Calculated properties

Y3ZrO6 (yttrium zirconium oxide) (No. 148) by r2SCAN => D_calc 5.21 g cm⁻³, signed distance to the hull of all other phases (positive above) 88 meV atom⁻¹, atomization energy per atom 7.19 eV per atom
indium monophosphide (No. 58) by r2SCAN+rVV10 => D_calc 4.58 g cm⁻³, atomization energy per atom 3.37 eV per atom [measured: InP (F-43m): cohesive energy = 630 kJ/mol (heats of formation); InP (cubic, F-43m): density = 4.81 g/cm³ (300 K)]
Sr2LaIn4B4N4 (P-6m2) by r2SCAN => D_calc 4.84 g cm⁻³, atomization energy per atom 5.00 eV per atom, density of states at the Fermi energy 0.325 per eV per atom
Sc3As2Te (I4/mmm) by r2SCAN => D_calc 5.15 g cm⁻³, signed distance to the hull of all other phases (positive above) 90 meV atom⁻¹, atomization energy per atom 4.83 eV per atom, density of states at the Fermi energy 0.32 per eV per atom
Cu2CdSi3Se8 (I-4) by r2SCAN => D_calc 4.75 g cm⁻³, atomization energy per atom 3.52 eV per atom
Ag2MnCrSe4 (silver manganese chromium selenide) (No. 160) by r2SCAN+rVV10 => D_calc 6.28 g cm⁻³, signed distance to the hull of all other phases (positive above) 37 meV atom⁻¹, atomization energy per atom 3.57 eV per atom, density of states at the Fermi energy 0.31 per eV per atom
FeCo2Ge2As4 (P21/c) by r2SCAN => D_calc 7.27 g cm⁻³, atomization energy per atom 3.79 eV per atom
NaBiSe2 (sodium bismuth selenide) (No. 166) by r2SCAN+rVV10 => D_calc 6.16 g cm⁻³, signed distance to the hull of all other phases (positive above) -77 meV atom⁻¹, atomization energy per atom 3.12 eV per atom [measured: NaBiSe2 (NaCl type, disordered cations, Fm-3m): density = 6.4 g/cm³ (powder, pycnometer)]
Sr3GeN3 (R-3) by r2SCAN => D_calc 4.73 g cm⁻³, signed distance to the hull of all other phases (positive above) -2 meV atom⁻¹, atomization energy per atom 4.18 eV per atom
CuCo2O4H (No. 150) by r2SCAN+U => D_calc 5.84 g cm⁻³, signed distance to the hull of all other phases (positive above) 19 meV atom⁻¹
AgCdF3 (silver cadmium fluoride) (No. 62) by r2SCAN => D_calc 6.25 g cm⁻³, signed distance to the hull of all other phases (positive above) 35 meV atom⁻¹, atomization energy per atom 3.24 eV per atom
AgSc23Te12S24 (No. 25) by HSEsol => D_calc 3.91 g cm⁻³, signed distance to the hull of all other phases (positive above) 79 meV atom⁻¹
MgCdZnF6 (magnesium cadmium zinc fluoride) (No. 102) by r2SCAN => D_calc 4.68 g cm⁻³, signed distance to the hull of all other phases (positive above) 29 meV atom⁻¹, atomization energy per atom 4.00 eV per atom
Mg5NiPt2O8 (P4/mmm) by r2SCAN+U => D_calc 6.60 g cm⁻³, signed distance to the hull of all other phases (positive above) 346 meV atom⁻¹, density of states at the Fermi energy 0.24 per eV per atom
silver bismuth sulphide (No. 156) by r2SCAN => D_calc 6.42 g cm⁻³, signed distance to the hull of all other phases (positive above) 9 meV atom⁻¹, atomization energy per atom 3.08 eV per atom [measured: AgBiS2 (matildite, P-3m1): density = 6.9 g/cm³ (measured density)]
VWNiPt3 intermetallic (No. 59) by r2SCAN => D_calc 17.16 g cm⁻³, signed distance to the hull of all other phases (positive above) 22 meV atom⁻¹, atomization energy per atom 6.12 eV per atom, density of states at the Fermi energy 0.52 per eV per atom
Cs2SrP2O6 (No. 166) by r2SCAN => D_calc 4.37 g cm⁻³, signed distance to the hull of all other phases (positive above) 0 meV atom⁻¹, atomization energy per atom 5.08 eV per atom
Zr5PdSn3 (P63/mcm) by r2SCAN => D_calc 7.88 g cm⁻³, signed distance to the hull of all other phases (positive above) 29 meV atom⁻¹, atomization energy per atom 5.36 eV per atom, density of states at the Fermi energy 0.71 per eV per atom
BiTa3Sb12O32 (No. 1) by r2SCAN => D_calc 7.00 g cm⁻³, atomization energy per atom 4.83 eV per atom
In31MoO32 (indium molybdenum oxide) (No. 99) by r2SCANh => D_calc 6.01 g cm⁻³, signed distance to the hull of all other phases (positive above) 29 meV atom⁻¹
CaV17B36 (P6/mmm) by r2SCAN => D_calc 5.02 g cm⁻³, signed distance to the hull of all other phases (positive above) 39 meV atom⁻¹, atomization energy per atom 6.34 eV per atom, density of states at the Fermi energy 0.35 per eV per atom
Cu3HgTi24Se48I (No. 6) by r2SCAN+rVV10 => D_calc 4.84 g cm⁻³, signed distance to the hull of all other phases (positive above) 26 meV atom⁻¹, atomization energy per atom 4.61 eV per atom, density of states at the Fermi energy 0.37 per eV per atom
neodymium iridate (No. 36) by r2SCAN => D_calc 9.26 g cm⁻³, signed distance to the hull of all other phases (positive above) 147 meV atom⁻¹, density of states at the Fermi energy 0.33 per eV per atom
ruthenium monosilicide (No. 129) by r2SCAN+rVV10 => D_calc 8.21 g cm⁻³, signed distance to the hull of all other phases (positive above) 179 meV atom⁻¹, atomization energy per atom 6.24 eV per atom, density of states at the Fermi energy 0.45 per eV per atom [measured: RuSi (cubic, T^4, P213): density = 8.3 g/cm³]